First-principles data

According to r²SCAN+rVV10, the reaction Si-O + H2O → Si-OH + H-O of one molecule with one Si-O bond in porous organosilicate glass (SiCOH) with a CH3:Si ratio of 2:3 (Si27C18O45H54 model) (pre-reactive complex, one typical scissile bond (1.63 Å), attack at Si bearing 3 O and 1 C, leaving-group O attached to 2 Si, angle at O of 134°) (remark: the glass is a bond-switching model) has a Si(attacked)–O(leaving) distance of 1.63 Å, a distance from the molecule-derived O to the attacked Si site of 4.25 Å, a separation between the incoming molecule's O and the transferred H of 0.97 Å and an O(leaving)–H(transferred) distance of 5.10 Å.